DFT results

In3RuY (No. 221), neutral Ru-on-In antisite defect (RuIn) (14-fold site), 30-atom simulation cell / DFT-r2SCAN / mean outward shift of the defect site's first shell of neighbours -0.091 Å / largest shift of a host atom 0.377 Å
Sn2Zr3Sc (No. 115), Sb-on-Sn substitution (SbSn), 1 out of 8 / DFT-PBEsol / substitution energy -0.57 eV
Zn3S2Se (No. 4), Al-on-Zn substitution (AlZn) (site 2 of 3), 1 out of 12 / SG4 / calculated widest gap near the Fermi level 1.870 eV / calculated gap between filled and empty levels 0.000 eV
Nb10SeO3 (No. 38) / r²SCAN+rVV10 (remark: doubtful) / density of states within about 0.4 eV of the Fermi level 0.667 states/eV per atom
Cu4Au (No. 71) / DFT-r2SCAN / volume 12.8 Å³ per atom
Al3GaN2P2 (No. 156), (11-20) surface, slab thickness = 3.5 Å / DFT-PBEsol / calculated smallest direct gap 2.624 eV
Pt5Ag3 (C2/m), Li substituting for Ag (site 1 of 2), 1 in 9 / r²SCAN+SOC / density of states within about 0.4 eV of the Fermi level 0.790 states/eV per atom
Bi2In2Se5 (No. 164), neutral vacant Se site (VSe) (next to 6 In), 36-atom simulation cell / optB88-vdW / calculated gap between filled and empty levels 0.000 eV
Al11RhLa (No. 2) / DFT-HSE06 / density of states within about 0.4 eV of the Fermi level 0.324 states/eV per atom
Al5P2As2Sb (No. 8) / DFT-r2SCAN / volume 23.1 Å³ per atom
Al7Ni4Co3 (No. 6), neutral Co-on-Ni antisite defect (CoNi) (site 1 of 4), 28-atom supercell, referenced to the pure elements / r²SCAN+rVV10 (remark: doubtful: the cells may be in different spin or electronic states, so their differences needn't come from the stated change) / formation energy -0.29 eV
GaIr2Ca3 (No. 167), Ge-on-Ga substitution (GeGa), 1 out of 4 / DFT-HSE06 / substitution energy -0.36 eV
Ir4Mg, slab cut parallel to the (110) plane, t_film ≈ 13 Å, surface ∥ parent {210}_cubic, outermost Ir → Cu / DFT-PBEsol / density of states within about 0.2 eV of the Fermi level 0.838 states/eV per atom
HfBa2OS3 (No. 71), (010) surface, slab thickness = 12.4 Å / HSEsol / electron affinity 2.57 eV
Si2CGe (No. 42), (100) surface, slab thickness = 5.2 Å / DFT-HSE06 / electron affinity 4.49 eV
Sr3Sn2O7 (Cmcm), Br substituting for O (site 1 of 4), 1 in 28 / r²SCAN+rVV10 / substitution energy 5.16 eV
IrNdSi3 (No. 107), (100) surface, slab thickness = 8.4 Å / MACE-MPA-0 (machine-learned potential) / surface energy 1.24 J/m²
CrW4V5 (No. 123), (110) surface, slab thickness = 8.5 Å / HSE12s / calculated band gap 0.00 eV
Al2Ni2PtCo (No. 99) / DFT-PBEsol / density of states within about 0.2 eV of the Fermi level 0.837 states/eV per atom / spin polarisation near the Fermi level -42.20 % / shear modulus (Hill average) 70.48 GPa / Young's modulus (Hill average) 189.0 GPa / elastic constant C11 245.2 GPa / elastic constant C12 158.0 GPa
YScIn2N4 (P4mm) / DFT-PBEsol (remark: doubtful) / hole mass (harmonic mean over directions) 0.761 m_e
palmierite-type Nb2Ba3O8 (No. 166), Ge-on-Nb substitution (GeNb), 1 out of 4 / DFT-HSE06 (remark: doubtful: it includes the strain energy of another functional's geometry) / substitution energy 6.48 eV
IrPt4Pd3 (C2/m), Zn substituting for Pd (next to 4 Pd and 8 Pt), 1 in 12 / DFT-PBEsol / substitution energy -1.23 eV
AgNiCa2C (No. 123) / DFT-r2SCAN / lattice constant a 5.155 Å / lattice constant c 3.592 Å
NbTa2Hf3C6 (No. 164), neutral vacant Hf site (VHf) (site 1 of 2), 36-atom supercell, referenced to the pure elements / DFT-r2SCAN / formation energy 6.55 eV